Computed values

Task: estimate the optB88-vdW result for In2Al2B3N7 (Imm2) (remark: doubtful: it includes the strain energy of another functional's geometry).
Answer: energy of formation -0.79 eV per atom

Q: What does r2SCAN give for LaY5Sc2O12 (P1) (at 3 GPa)?
A: The onset of strong absorption (10 per μm) is 5.468 eV, the reflectance at 589 nm is 11.50 %, the refractive index at 589 nm is 2.026, the extinction coefficient at 589 nm is 0.000, the refractive index at 193 nm is 2.711 and the extinction coefficient at 193 nm is 0.783.

Q: What does PET-OMat-S (machine-learned potential) give for CdMgPdZr (F-43m)?
A: The energy of formation is -0.39 eV per atom.

Task: estimate the r2SCAN result for Zr2B3 (Cmcm).
Answer: density of states within about 0.2 eV of the Fermi level 0.356 states/eV per atom, shear modulus (Hill average) 187.6 GPa, Young's modulus (Hill average) 432.9 GPa, Poisson's ratio (Hill average) 0.154, longitudinal speed of sound in a polycrystal 8.620 km/s and transverse speed of sound in a polycrystal 5.513 km/s

Q: What does PET-MAD-S 1.6 (machine-learned potential) give for AlB$_{2}$Ga$_{2}$N$_{5}$ (R3m)?
A: The shear modulus (Hill average) is 113.4 GPa, the Young's modulus (Hill average) is 294.1 GPa, the elastic constant C11 is 359.6 GPa, the elastic constant C12 is 217.0 GPa, the elastic constant C13 is 97.18 GPa and the elastic constant C33 is 644.3 GPa.

Task: estimate the PET-OMat-S (machine-learned potential) result for HgMg$_{2}$S$_{2}$Te (I-4m2).
Answer: elastic constant C44 19.65 GPa, Poisson's ratio (Hill average) 0.349, longitudinal speed of sound in a polycrystal 3.875 km/s, transverse speed of sound in a polycrystal 1.866 km/s and elastic Debye temperature 206.2 K

Q: What does PBEsol give for Rh4NiCu5 (P3m1) (+0.5% biaxial strain in the (0001) plane) (remark: doubtful)?
A: The density of states within about 0.2 eV of the Fermi level is 1.062 states/eV per atom.

Q: What does PBEsol give for W2NiPt (Pmmm)?
A: The energy of formation is -0.09 eV per atom.

Q: What does HSE06+D3 give for C$_{26}$H$_{34}$N$_{4}$ (P-1) (at 2 GPa)?
A: The calculated band gap is 2.25 eV.

Task: estimate the rev-vdW-DF2 result for S$_{3}$SeSnTa (Pm).
Answer: density of states within about 0.2 eV of the Fermi level 0.390 states/eV per atom

Q: What does HSE06 give for AlAsB$_{2}$N$_{2}$ (P3m1)?
A: The calculated band gap is 0.78 eV.

Task: estimate the HSE06 result for AsK$_{2}$Li$_{4}$Sb (Pmm2) (+0.75% biaxial strain in the (001) plane).
Answer: volume 25.6 Å³ per atom